Computed values

Task: estimate the r²SCAN result for hexagonal Pd3Zr7 [P63mc, No. 186].
Answer: formation energy per atom -0.39 eV atom⁻¹

Task: estimate the r²SCAN+U result for monoclinic CsO8P2U [C2/m, No. 12].
Answer: magnitude of the U spin magnetic moment with spin-orbit coupling 0.82 μB and total m_s (with SOC) 0.93 μB per formula unit